First-principles data

monoclinic Sn₂Pt₂Ca (space group P2₁/m, no. 11) was studied in r2SCAN meta-GGA, where its formation enthalpy equals -0.81 eV per atom.
MgGa2Br8 (space group C2/m) was studied in r2SCAN+rVV10, where its formation enthalpy equals -1.13 eV per atom.
Within r2SCAN meta-GGA, tetragonal Al₃Ti₂ (space group P4/m, no. 83) is found to have a formation enthalpy of -0.46 eV per atom.
Within r2SCAN meta-GGA, monoclinic Al₃Pt₂La (space group C2/m, no. 12) is found to have a formation enthalpy of -1.10 eV per atom.
monoclinic Sn₂Be₂AsP₃ (space group C2, no. 5) was studied in r2SCAN meta-GGA, where its formation enthalpy equals -0.28 eV per atom.
tetragonal Pt₄Pd₅Si₄ (space group I4/m, no. 87) was studied in r2SCAN meta-GGA, where its formation enthalpy equals -0.61 eV per atom.
RbAu(SO4)2 (space group C2/m) was studied in r2SCAN meta-GGA, where its formation enthalpy equals -1.32 eV per atom.
Within r2SCAN meta-GGA, BiMgO3 (space group R-3) is found to have a formation enthalpy of -1.75 eV per atom.